Calculated properties

When R-3c Zr3O(0001) on Fd-3m ZrMo2(111) is calculated with r2SCAN+rVV10, the work of separation is 5.68 J/m², the shortest distance across is 2.90 Å and the contact potential is -0.22 eV.

When I4/mmm Ba2ZrO4(001) on Fm-3m GeTe(100) is calculated with r2SCAN+rVV10, the work of separation is 0.77 J/m², the shortest distance across is 2.01 Å and the interface dipole is -3.94 eV.

When the Si-terminated ruthenium monosilicide (111) (caesium chloride type)–osmium (0001) interface is calculated with r2SCAN+rVV10, the work of separation is 4.20 J/m², the work of adhesion (at most twice the metal's surface energy) is 4.20 J/m², the contact angle is 81 degrees and the spacing is 1.88 Å.

When a film of tetragonal AlGaAs2 (100) [zincblende (110)] on rhombohedral copper gallium oxide (01-12) is calculated with r2SCAN+rVV10, the work of separation is 0.83 J/m², the shortest distance across is 1.84 Å and the interface dipole is 0.39 eV.

When a film of cubic yttrium antimonide (100) on tetragonal diplatinum silicide (100) is calculated with r2SCAN+rVV10, the work of separation is 1.93 J/m², the shortest distance across is 2.71 Å and the contact potential is -1.24 eV.

When the ditungsten carbide (111) (ζ-Fe2N type)–molybdenum (110) interface is calculated with r2SCAN+rVV10, the work of separation is 4.64 J/m², the work of adhesion (at most twice the metal's surface energy) is 4.64 J/m², the contact angle is 68 degrees and the spacing is 1.64 Å.

When a film of rhombohedral lanthanum aluminate (0001) on titanium dioxide (101) (P4_2/mnm) is calculated with r2SCAN+rVV10, the work of separation is 1.91 J/m², the shortest distance across is 1.88 Å and the interface dipole is -1.06 eV.

When P63/mmc Nb4AlC3(0001) on Im-3 IrP3(110) is calculated with r2SCAN+rVV10 (remark: this method failed a lab check: work of separation), the work of separation is 3.74 J/m².

When a film of tetragonal lanthanum oxytelluride (101) on orthorhombic molybdenum trioxide (100) is calculated with r2SCAN+rVV10, the work of separation is 0.86 J/m², the shortest distance across is 2.39 Å and the interface dipole is -4.05 eV.

When a film of cubic YPt3 (111) on rhombohedral gallium oxide (0001) is calculated with r2SCAN+rVV10 (remark: this method failed a lab check: work of separation), the work of separation is 1.96 J/m².

We ran r2SCAN+rVV10 on Pnnm InS(100) on P2/c YTaO4(010) and found that its work of separation is 0.30 J/m², its shortest distance across is 2.22 Å and its interface dipole is 0.71 eV.

When the zirconia (001) (baddeleyite structure)–tantalum (110) interface is calculated with r2SCAN+rVV10 (remark: this method failed a lab check: a work of adhesion's change between two substrates), the work of separation is 2.56 J/m², the work of adhesion (at most twice the metal's surface energy) is 2.56 J/m² and the contact angle is 96 degrees.